Simulation summary

ordered Ga$_{0.125}$Al$_{0.875}$N (space group Cm, no. 8), substitutional Cd on the Al site, ordered alloy, Wyckoff position 2a, coordinated by 4 N at an average distance of 1.90 Å by DD-RSH-CAM -> Cd–N nearest-neighbour bond length for charge +1 2.09 Å, Cd off-site displacement, q = +1 0.09 Å, Cd–N nearest-neighbour bond length for charge 0 2.13 Å, Cd off-site displacement, q = 0 0.09 Å, Cd–N nearest-neighbour bond length for charge -1 2.16 Å, Cd off-site displacement, q = -1 0.02 Å
α-GaN, substitutional Cd on the Ga site by HSE06 -> Cd–N nearest-neighbour bond length for charge 0 2.14 Å, Cd off-site displacement, q = 0 0.05 Å, Cd–N nearest-neighbour bond length for charge -1 2.15 Å, Cd off-site displacement, q = -1 0.03 Å